Calculated properties

Compound	Symmetry	Case	Functional	Remark	Result
Cs6WO4TeF2	F-43m	-	r2SCAN+rVV10	-	D_calc 4.70 g/cm^3; decomposition energy ΔE_d (compound minus competing phases) 29 meV/atom; cohesive energy 4.35 eV/atom
Al2SnO4	Ama2	O-site N (N_O)	the study of a defect (r2SCAN, against HSE06's band edges, with one trapped carrier's self-interaction removed)	-	defect formation energy for a midgap Fermi level, minimized over the allowed atomic chemical potentials 2.17 eV
Ba5Bi3	P63/mcm	-	r2SCAN+rVV10	the magnetic order is undecided	maximum on-site magnetic moment 0.06 μ_B; magnetisation μ_0M 0.03 T
BaPbSnTeSe2	P3m1	-	an optimally tuned hybrid (PBE-based)	-	SR exact-exchange weight from optimal tuning 23.5 %; spread of the Wannier function used for tuning 5.80 Å²